DFT results

formula	symmetry	case	method	remark	result
PdPt5B4	C2	-	BLYP	doubtful: it includes the strain energy of another functional's geometry	mixing energy relative to Pt3B2 and Pd3B2 in the R-3c structure -16.04 meV/atom
alpha-copper indium selenide	-	Be on the Cu site, 10% Be	BEEF-vdW	-	calculated energy separation between the highest filled and lowest empty states 0.000 eV
Au2Ag3	Immm	(010)-oriented surface, 8.2 Å film	MACE-MPA-0 (machine-learned potential)	-	surface energy σ 0.83 J/m2
AgBS2	R3c	K substituting for Ag, 1 in 6	DFT (LDA)	-	calculated widest band gap in the vicinity of the Fermi level 1.807 eV; calculated energy separation between the highest filled and lowest empty states 1.807 eV
VN (vanadium(III) nitride)	I41md	(110)-oriented surface, 7.5 Å film	r2SCAN+rVV10	-	ionisation energy 3.23 eV
Pt4Al5In	Cm	-	mTASK	-	mean density of states in a window of roughly ±0.4 eV centred on E_F 0.164 states/eV per atom
HgZn5Te6	R3	neutral Te vacancy (site 1 of 4), 24-atom cell	DFT (r2SCAN)	-	average outward displacement of the defect's nearest neighbors -0.234 Å; maximum change in position of a host atom 2.354 Å
InAlO3	R3c	(11-20)-oriented surface, 10.3 Å film	hybrid DFT (HSE06)	-	average distance from each atom to its closest neighbor 1.901 Å; z_max − z_min of the slab's atomic positions 9.505 Å; separation of the closest pair of atoms 1.790 Å
Ca2Pt4AgGa3	P-4m2	neutral Pt vacancy (site 3 of 3), 40-atom cell	TM	-	mean density of states in a window of roughly ±0.4 eV centred on E_F 0.364 states/eV per atom
Hf3Ti2Se8Te2	Cm	-	rVV10	-	volume 25.9 A^3/atom
Hf2TiNi4Ge4	Immm	neutral Ti-on-Ni antisite defect, 33-atom cell, from the pure elements	hybrid DFT (HSE06)	doubtful: it includes the strain energy of another functional's geometry	E_form 1.77 eV
Co2Pt5Ni5	C2/m	Ag substituting for Pt (next to 8 Ni and 4 Pt), 1 in 15	hybrid DFT (HSE06)	doubtful: the cells may be in different spin or electronic states, so their differences needn't come from the stated change	energy of substitution 0.19 eV
RbGeVCl6	P312	neutral Cl interstitial, 27-atom cell, from the pure elements	DFT (r2SCAN)	-	E_form -0.63 eV
CsAgCl2	P4/nmm	neutral Cs vacancy, 32-atom cell, from the pure elements	DFT (r2SCAN)	-	E_form 4.60 eV
Sc4HfTiNb2Ge4	I-42m	-	DFT (r2SCAN)	-	volume 19.3 A^3/atom
Hg2ZnO3	Cmc21	(100)-oriented surface, 15.8 Å film	DFT (r2SCAN)	-	average distance from each atom to its closest neighbor 2.020 Å; z_max − z_min of the slab's atomic positions 13.79 Å; separation of the closest pair of atoms 1.908 Å
AuGaS2	R-3m	(11-20)-oriented surface, 7.2 Å film	optB86b-vdW	-	electron affinity χ 4.27 eV
InAl2NAs2	P3m1	(11-20)-oriented surface, 9.6 Å film	DFT (r2SCAN)	-	electron affinity χ 4.52 eV
SrCuSF	P4/nmm	(100)-oriented surface, 9.7 Å film	r2SCAN+D4	-	electron affinity χ 1.77 eV
Hf4GaSnN2	P-6m2	-	DFT (PBEsol)	-	c33 267.5 GPa; c44 113.0 GPa; ν_VRH 0.259; speed of sound (longitudinal, polycrystalline) 4.887 km s⁻¹; transverse sound velocity v_t of the polycrystalline aggregate 2.788 km s⁻¹; Θ_D (elastic) 368.5 K
Sc3Zn8Al	R3m	Sn on the Al site, 1 in 4	hybrid DFT (HSE06)	-	mean density of states in a window of roughly ±0.4 eV centred on E_F 0.514 states/eV per atom
Fe2InGa3Se8	C2	-	PET-OMat-S (machine-learned potential)	-	heat of formation -0.43 eV per atom
MnCoO4	Imma	(110)-oriented surface, 8.0 Å film	DFT (PBEsol)	doubtful	electron affinity χ 5.84 eV
YAgAl4Ge2	R-3m	(10-10)-oriented surface, 3.6 Å film	DFT (r2SCAN)	-	mean density of states in a window of roughly ±0.2 eV centred on E_F 0.528 states/eV per atom